Computed values

uncovered (111) face of rhodium, surface Rh atom (bonded to 9 Rh, and to Mo of the adsorbate; level with the adsorbate-free surface's top heavy atom) beside the adsorbed product of the step MoOCl4 → MoOCl3* + Cl*, 1.01 nm⁻² coverage; r2SCAN ΔSCF on r2SCAN+rVV10 geometries (remark: its lab check passed, but had no case like this; the product may have lower forms); BE(Rh 3d5/2) relative to the Fermi edge with single-line experimental calibration 307.29 eV; E_B(Rh 3d5/2) − E_B(substrate Rh 3d5/2) 0.07 eV; Rh 3d5/2 XPS shift due to initial-state effects, measured from the substrate's own peak -0.17 eV; Rh 3d5/2 final-state shift vs. the substrate line 0.24 eV